Calculated properties

| formula | space group | case | measured | method | remark | result |
|---|---|---|---|---|---|---|
| tetragonal Ca-Y-Al compound CaY2Al6 | I41/amd | compare: mixture | - | PBEsol against the same mixture relaxed again | - | PBEsol decomposition energy ΔE_decomp (compound minus competing-phase mixture) 11 meV/atom |
| Cr4Nb9S16 | C2 | (001) surface | - | DFT (r2SCAN) | - | γ_surf 0.80 J/m² |
| orthorhombic ordered BeTe0.25Se0.75 | Pmm2 | - | - | HSE06 with spin-orbit coupling | - | minimum direct gap minus fundamental gap from HSE06 with spin-orbit coupling 0.00 eV; HSE06 band gap reduction due to spin-orbit coupling 0.09 eV |
| CrNb2Mo2O14 | Cm | - | - | r2SCAN+rVV10 | - | net magnetic moment μ 0.00 μ_B/atom |
| trigonal CoI2SbSc2 | P3m1 | no spin | - | r2SCAN+rVV10 | - | calculated E_gap 0.22 eV |
| Si2N2Te | Cmc21 | - | - | DFT (r2SCAN) | - | volume per atom 16.3 Å³/atom |
| orthorhombic rubidium cobalt selenide Rb2CoSe2 | Ibam | (010) slab | - | r2SCAN+rVV10 | - | IP 2.84 eV |
| cubic Ta-Ru-Os compound Ta2RuOs | Fm-3m | (110) slab | - | r2SCAN+rVV10 | - | γ_surf 2.46 J/m² |
| tau1-Al3Fe3Si2 | - | (10-1) slab | - | RPBE | - | RPBE-calculated hydrogen adsorption energy ΔE_H* -0.54 eV; E_ads of NH2 (RPBE) -0.69 eV; RPBE ΔΔE_ads (H − NH2) 0.15 eV |
| tetragonal HgO40Si8Sr23 | P4 | - | - | DFT (r2SCAN) | - | volume per atom 14.3 Å³/atom |
| hexagonal potassium oxide K3O | P63/mcm | - | - | r2SCAN+rVV10 | - | volume per atom 45.9 Å³/atom |
| orthorhombic aluminum fluoride AlF3 | Pmmn | - | AlF3 (R-3c): band gap 11.0 eV (approximate value) | hybrid DFT (HSE06) | - | calculated direct band gap 10.20 eV |
| rhombohedral yttrium indium telluride YInTe2 | R-3m | - | - | hybrid DFT (HSE06) | - | calculated direct band gap 1.26 eV; calculated energy gap including spin-orbit interaction 0.18 eV |
| orthorhombic F2HInK2S2 | C2221 | (201) slab | - | r2SCAN+rVV10 | - | γ_surf 0.54 J/m² |
| triclinic AsCa16La7O48Sb8 | P1 | - | - | r2SCANh | without LO-TO splitting | highest Γ-point phonon frequency 738 1/cm |
| cubic Nb-Ru compound Nb3Ru | Fm-3m | - | - | BEEF-vdW | - | net magnetic moment μ 0.00 μ_B/atom |